Calculated properties

Formula  Space group  Functional  Density [g/cm3]  Energy relative to competing phases [meV/atom]  Cohesive energy of the solid [eV/atom]  Density of states at the Fermi level [per eV per atom]
ScMo2O6  No. 136  r²SCAN  5.34  60  6.14  0.16
Co2HfAl  No. 225  r²SCAN  9.80  -79  5.41  0.23